Calculated properties

When Zr3ZnIn2 (P4/mmm) is calculated with HISS, the N(E) within ~0.2 eV of E_F is 0.496 states/eV per atom.

When WLuN3 (C2/c) is calculated with PBEsol, the hole effective mass (harmonic mean over directions) is 0.846 m0.

When a neutral Si-on-P antisite in BSiPN4 (R3) (49-atom cell) is calculated with r2SCAN, the average outward displacement of the defect's nearest neighbors is 0.070 angstrom and the maximum change in position of a host atom is 0.118 angstrom.

We ran HSE06 on Al7AuLa2 (C222) and found that its N(E) within ~0.4 eV of E_F is 0.271 states/eV per atom.

When a (101)-cut slab of Co2BaSi2 (thickness: approx. 11 Å, indexing: ordered cell, substitution: Ge for outermost Si) is calculated with PBEsol, the net spin moment is 0.10 μB/atom.

We ran PBEsol on Bi2S2Se (Immm) and found that its length of lattice vector a is 4.069 angstrom, its lattice constant b is 5.532 angstrom, its lattice constant c is 13.07 angstrom, its theoretical density is 6.335 g cm⁻³, its average nearest-neighbor distance ⟨d_NN⟩ is 2.811 angstrom and its shortest interatomic distance is 2.786 angstrom.

We ran PBEsol on a neutral Al-on-As antisite (site 5 of 7) in InGa4Al2As7 (R3m) (42-atom cell, from the pure elements) and found that its E_f is 2.41 eV.

When ordered Hg0.25Zn0.75Te (Pm) is calculated with r2SCAN, the length of lattice vector a is 7.234 angstrom, the lattice constant b is 4.382 angstrom and the lattice constant c is 7.617 angstrom.

When the (001) surface of SrZnGa2 (Cmcm) (6.7 Å film) is calculated with optPBE-vdW (remark: doubtful), the N(E) within ~0.2 eV of E_F is 0.469 states/eV per atom.

Measurements on La2O3 (P-3m1) find an electron affinity of 1.9 eV. We ran HISS+SOC on the (10-11) surface plane of A-type La2O3 (thickness t = 8.9 Å) and found that its E_vac − E_CBM is 0.77 eV.

We ran HSE06 on a (100) film of YInGaN3 (about 11 Å thick (on the ordered crystal's own axes), with Sb for the outermost N) and found that its calculated E_g is 0.65 eV.

We ran PBEsol on a neutral scandium vacancy (V_Sc) (next to 7 Ag, 1 Bi and 6 Sc) in BiAg5Sc6 (Immm) (supercell size: 24 atoms) (remark: doubtful: it relaxed to a cell whose proportions differ from the given one's by over 8%) and found that its N(E) within ~0.4 eV of E_F is 0.890 states/eV per atom.